Calculated properties

shorted metal-ferroelectric-metal structure of Pca2_1 Hf0.5Zr0.5O2(001) with N-terminated ZrN(111) as top and bottom electrodes, single-domain ordered-alloy slab with 8 cation planes, rock-salt-structured ZrN strained to match it, abrupt contacts, P = 0 for cubic fluorite by PBEsol on r2SCAN+rVV10 geometries (remark: not checked against measurements; the electrode is strained by up to 6.7%; an electrode reconstructed) -> out-of-plane electric field in the film (negative if it opposes the polarization) 2.6 MV/cm
bare β-Ga2O3(010), surface Ga atom (bonded to 4 O; 0.7 Å below the adsorbate-free surface's top heavy atom) beside reacted H2 (split into H (on Ga) and H (on O)), coverage 0.73 per nm² by r2SCAN ΔSCF on r2SCAN+rVV10 geometries (remark: its lab check passed, but had no case like this; the surface is metastable, as it has a lower form; other products may be lower) -> core-level Ga 2p3/2 binding-energy shift (relative to the substrate's own line) 0.94 eV, initial-state part of the Ga 2p3/2 shift (relative to the substrate's own line) 0.94 eV, final-state (screening) part of the Ga 2p3/2 shift (relative to the substrate's own line) 0.00 eV
bare Ta(110) surface, ordered monolayer of the alkyne C6H10 (R-C≡CH → RCC* + ½ H2, R = butyl), molecular coverage 3.72 nm⁻², 2 per periodic cell by BEEF-vdW on rev-vdW-DF2 geometries (remark: not checked against measurements) -> reaction energy per molecule (from the uncoated surface and the gas, negative if favourable) -3.78 eV, work function of the uncoated surface 5.01 eV
CH3 adsorbed on the CH3O-precovered Al-terminated Al3Ta(110) surface (8.6 CH3O/nm²), cell cross-section 1.4 nm^2 by RPBE//rev-vdW-DF2 (remark: the same calculation in rev-vdW-DF2 missed its lab check on clean surfaces; the surface itself rearranges; the layer rearranges into a higher form than its reference, and a lower one may exist; the layer has a lower arrangement that the search missed) -> adsorption energy (negative if bound) -0.96 eV, change in adsorption energy from the clean surface (positive if weaker) 0.84 eV
Cd-site-doped CdTe (F-43m) with 4.5×10²⁰ Cu atoms per cm³ (3.12% of that sublattice), periodic doping, neutral charge state, lattice vectors held at pristine r2SCAN+rVV10 values, SOC off by r2SCAN (remark: the same calculation in HSE06 missed its lab check) -> rise of the absorption edge 0.118 eV
near-interface interstitial H atom in the HfO2-on-GaN(0001) stack, z = 4.6 Å into the a-HfO2 from interface 2, GaN N face (000-1) against amorphous HfO2, coordination 1 O (q = +1) and 3 Hf (q = -1) by HSE06 (remark: one site in one model; a metastable level; the H stays a proton, with its electrons on the stack's own atoms; not converged with the cell's size; this method missed its lab check; includes rebonding) -> mass-weighted displacement ΔQ between the charge states (0/-1) 15.6 amu^½ Å
polar orthorhombic hafnium oxide in #29, tantalum dopant on a hafnium site next to hydrogen in an interstitial position (Ta_Hf–H_i), charge -1, spin 1/2, about C1 symmetry, nucleus: Hf with 7 O at 2.04 to 2.25 Å, 3.4 Å from the atom with the most spin by HSE06 (remark: the electron may be partly the host's own) -> net spin on the atom (in its Voronoi cell) 0.006 electrons, net s spin on the atom (in its PAW sphere) 0.001 electrons, net d spin on the atom (in its PAW sphere) 0.006 electrons
added Ag atom in a-Si2N2O, charge state -1, ground-state site in each structural model, averaged over models by r2SCAN (remark: this method missed its lab check; a learned potential made the glass; the guest binds to a flaw of the glass in some cells) -> distance from Ag to its nearest atom 2.30 Å
Al-doped ZnTe (F-43m, 6.25% of Zn sites substituted, 1.1×10²¹ cm⁻³), periodic doping, neutral charge state, lattice vectors held at pristine r2SCAN+rVV10 values, SOC off by r2SCAN (remark: the same calculation in HSE06 missed its lab check; the sampled k-points may miss some valleys) -> rise of the absorption edge (undoped host with as many electrons in jellium) 0.759 eV, optical effective mass (undoped host with as many electrons in jellium) 0.282 m_e, unscreened plasma energy (undoped host with as many electrons in jellium) 2.33 eV
an O vacancy with added F near the interface of amorphous ZrO2 on amorphous Al2O3, 0.9 Å into the amorphous Al2O3 from interface 1 by TASK (remark: one site in one model; the same calculation in HSE06 missed its lab check) -> transition level above valence band of amorphous ZrO2 (+1/0) 4.37 eV
amorphous indium-gallium oxide (2:1 In:Ga), O atom (bonded to 1 In and 2 Ga; 3.01 Å from the defect) at interstitial H (charge -1; as a hydroxyl; nearest metals Ga at 2.4 Å, In at 2.7 Å, In at 2.8 Å, Ga at 2.8 Å and In at 3.0 Å) by LAK on r2SCAN geometries (remark: such values missed their lab check; a learned potential made the glass; it may ionize in a larger cell; metals trap two of the electrons, and in HSE06 such forms are almost never as stable as charge +1) -> quadrupole coupling C_Q of ¹⁷O 4.75 MHz
amorphous In-Ga-Zn oxide (In:Ga:Zn = 2:1:1), Ga atom (bonded to 4 O; 3.77 Å from the defect) at an O vacancy holding two H (charge 0; as two H on metals; the missing O was bonded to 1 In, 2 Ga and 1 Zn; nearest metals Ga at 1.7 Å, Zn at 1.8 Å, In at 2.2 Å, Ga at 3.1 Å and In at 3.7 Å) by r2SCAN (remark: not checked against measurements; a learned potential made the glass; with the core hole its sign may differ) -> initial-state Ga 1s binding-energy shift (relative to its element's mean in the defect-free film) -0.09 eV, initial-state Ga 1s binding-energy shift (relative to the same atom without the defect) -0.26 eV
antiferrodistortive strontium titanate, gold dopant on a titanium site (Au_Ti), in the q = +1 charge state by r2SCAN (remark: such values missed their lab check) -> initial-state O 1s binding-energy shift from the perfect crystal (mean over 6 atoms 2.0 Å from the defect's centre) 0.74 eV, initial-state O 1s binding-energy shift from the perfect crystal (one atom 4.3 Å from the defect's centre) 0.11 eV, initial-state O 1s binding-energy shift from the perfect crystal (one atom 4.4 Å from the defect's centre) 0.11 eV
aqueous YCl2(H2O)-OY(OH)2(H2O), before any attack on the bond shown by the dash by B3LYP-D4/C-PCM -> Y-O distance (bond to the leaving group) 2.193 Å
niobium trialuminide in #139, nickel dopant on an aluminum site (Ni_Al), most favorable crystallographically distinct site by r2SCAN -> Bader charge of Ni -1.34 e, magnetic moment of Ni 0 μB, relaxation volume -3.3 Å³, shortest Ni-Al distance 2.59 Å, shortest Ni-Nb distance 2.92 Å
wurtzite GaN in P63mc, In on Ga's site next to a vacancy of Ga, charge 0, spin 3/2, about Cs symmetry, nucleus: Ga with 4 N at 1.92 to 1.95 Å, 3.88 Å from the atom with the most spin, mean of 2 alike by HSE06 -> quadrupole coupling eQVzz/h of ⁶⁹Ga 9.73 MHz, field-gradient asymmetry η 0.27, net spin on the atom (in its Voronoi cell) -0.005 electrons, net s spin on the atom (in its PAW sphere) -0.006 electrons, net p spin on the atom (in its PAW sphere) -0.010 electrons, net d spin on the atom (in its PAW sphere) 0.009 electrons
molybdenum mononitride in #62, zirconium dopant on a molybdenum site (Zr_Mo) by r2SCAN -> Bader charge of Zr 1.98 e, magnetic moment of Zr 0 μB, relaxation volume 3.9 Å³, shortest Zr-N distance 2.20 Å, shortest Zr-Mo distance 2.76 Å
c-indium oxide, nitrogen dopant on an oxygen site next to a zinc dopant on an indium site (N_O–Zn_In), lowest-energy structure taken separately for each charge by r2SCAN (remark: not checked against measurements) -> transition level above valence band (+4/+3) 0.14 eV, pressure coefficient of the transition level's height above the valence band (+4/+3) -36 meV/GPa, pressure coefficient of the transition level's depth below the conduction band (+4/+3) 70 meV/GPa
reaction CO* → C* + O* on Si-terminated TaSi2(10-12) precovered with 5.9 O per nm², cell cross-section 1.53 nm^2 by harmonic transition-state theory on rev-vdW-DF2 (remark: this method missed its lab check on clean surfaces' barriers; the barrier may be too high, as the path starts above the reactants' lowest state; the surface itself rearranges; any barrier to entering the layer is left out) -> log10 of the reaction probability per collision from the gas (300 °C, if the layer doesn't block it) -3.1
bare Pt(111) surface, ordered monolayer of the sulfonic acid C4H10O3S (R-SO3H → RSO3* + ½ H2, R = butyl), molecular coverage 5 nm⁻², 1 per periodic cell by rev-vdW-DF2 (remark: not checked against measurements) -> work function of the uncoated surface 5.99 eV
H-covered AlN(0001)-(2×2) surface with N adatoms, reaction H(g) + H* → H2(g) (abstraction by a radical) at a surface N adatom, periodic surface cell, 1.00 nm² by ωB97M-V//r2SCAN+rVV10 (remark: not checked against measurements) -> reaction energy (from the separated reactants to the separated products) 0.63 eV, reaction energy (from the separated reactants to the adsorbed products, before desorption) 0.58 eV, desorption energy of the gaseous product 0.05 eV
β-Si3N4(0001) with surface densities of 6.0 NH2/nm² and 6.0 NH/nm², etch step (*N)2(*NH)SiF + HF(g) + NH3(g) → (*N)(*NH)SiF2 + *NH + NH3(g) (HF breaking the Si-N back bond (to *N), with NH3 as the proton's relay), 1.50 nm^2 surface supercell by ωB97M-V//r2SCAN+rVV10 with a CCSD(T) cluster correction (remark: r2SCAN+rVV10 missed its lab check on barriers; a higher saddle may lie on the way; the saddle covers only a later part of the step) -> activation barrier (from the adsorbed state) 1.22 eV, transition-state energy (relative to the separated reactants) 0.24 eV
gas-phase ion-pair formation e⁻ + YCl2(NMe2) → YCl2⁻ + NMe2⁺ (rearranged) + e⁻ by ωB97M-V//ωB97X-D3(BJ) (remark: not checked against measurements) -> thermochemical threshold energy at 0 K 7.97 eV
gas-phase oxidative addition of HBr to RhCl(CO)2 to form RhHBrCl(CO)2 by ωB97X-D3(BJ) -> activation entropy at 298 K and 1 bar (from separated reactants, singlet path) -145.6 J/(mol K), zero-point contribution to the activation enthalpy (from separated reactants, singlet path) 1.6 kJ/mol
SiF3-NHSiH3 cluster model of silicon nitride at the second transition state of H2SO4-mediated Si–N bond hydrolysis in water, 3 further explicit waters, etchant at 1 mol/L, its parts already together, associative path; at this point: H transfer by B3LYP-D4/C-PCM -> magnitude of the imaginary frequency 688 cm-1
diamond-cubic germanium, substitutional boron next to substitutional bismuth (B_Ge–Bi_Ge), at the measured lattice, charge 0, C3v symmetry, atom: the defect's B, with 3 Ge and 1 Bi as neighbours by r2SCAN -> single-atom (Einstein) wavenumber (stiffest axis, with all other atoms held) 543 cm-1, single-atom (Einstein) wavenumber (middle axis, with all other atoms held) 543 cm-1, single-atom (Einstein) wavenumber (softest axis, with all other atoms held) 455 cm-1
the aqueous cleavage of the In-O bond of [In(OH)3-OSi(OH)3]⁻ (a cluster model of a silicate of In) by HF2⁻, 3 further explicit waters, etchant at 1 mol/L, an alternative to the lowest path found, a path on which the metal first binds the new group by PBE0-D3(BJ)/SMD//B3LYP-D4 (remark: this method missed its lab check; continuum solvation is poor at so high a charge; the metal has fewer neighbors than in many solids, so may react far more easily than its film; the metal may hold too few waters; ωB97M-V's barriers on metals are below measured ones; forms with a further bridge, which can be much lower, were left out) -> Gibbs energy barrier at 25 °C (largest rise from the reactants or any minimum reached first) 17.9 kJ/mol
bond-switching model of amorphous SiO2 at normal density, reaction Si-O + HBr → Si-Br + H-O of one molecule with one Si-O bond, attack at the Si of one SiO4 unit, 1.6 Å bond taken as typical, leaving O shared by 2 Si with a bridging angle of 155° by transition-state theory on r2SCAN+rVV10 (remark: not checked against measurements; the glass is a bond-switching model; the attacked bond doesn't fully break; no tunnelling or back reaction) -> log10 of the prefactor in s⁻¹ (including the zero-point term, 25 °C) 11.1, log10 of the rate constant in s⁻¹ (once the molecule is beside the bond, 400 °C) 1.1, log10 of the rate per bond in s⁻¹ (in equilibrium with the gas at 1 bar, 400 °C) -10.0, log10 of the prefactor in s⁻¹ (including the zero-point term, 400 °C) 11.7, log10 of the rate constant in s⁻¹ (once the molecule is beside the bond, 900 °C) 5.8, log10 of the rate per bond in s⁻¹ (in equilibrium with the gas at 1 bar, 900 °C) -3.6
reaction Si3H8* → SiH3SiH2* + SiH3* on Si-terminated PtSi(011) (axes b < a < c) precovered with 15.8 Si per nm², cell cross-section 1.58 nm^2 by r2SCAN+rVV10//rev-vdW-DF2 (remark: not checked against measurements; the surface itself rearranges; the layer rearranges into a lower form than its reference; the search may have missed a lower arrangement of the layer) -> reaction energy (each species adsorbed separately) -1.43 eV
Se on Si's site near the interface of pseudomorphic Si0.75Ge0.25 on Si(001), depth 2.1 Å in Si0.75Ge0.25 from interface 1, 4 Si nearest neighbours by HISS (remark: one site in one model; the same calculation in HSE06 missed its lab check) -> transition level above valence band of Si0.75Ge0.25 (+2/+1) 0.52 eV, transition level above valence band of Si0.75Ge0.25 (+1/0) 0.91 eV
amorphous In-Ga-Zn oxide (In:Ga:Zn = 1:1:4), In atom (bonded to 6 O; 3.82 Å from the defect) at an O vacancy holding two H (charge 0; as two H on metals; the missing O was bonded to 2 In and 2 Zn; nearest metals In at 2.0 Å, Zn at 2.1 Å, Zn at 2.2 Å, In at 2.9 Å and Ga at 3.1 Å) by LAK on r2SCAN geometries (remark: such values missed their lab check, which had only other elements; a learned potential made the glass) -> quadrupole coupling C_Q of ¹¹⁵In -181 MHz
amorphous gallium-zinc oxide (2:1 Ga:Zn), O atom (bonded to 3 Ga; 2.92 Å from the defect) at interstitial H (charge -1; as a hydroxyl; nearest metals Ga at 2.5 Å, Ga at 2.7 Å, Ga at 3.1 Å, Ga at 3.3 Å and Ga at 3.3 Å) by LAK on r2SCAN geometries (remark: such values missed their lab check; a learned potential made the glass; metals trap two of the electrons; includes a lasting rearrangement of the glass) -> quadrupole coupling C_Q of ¹⁷O 5.22 MHz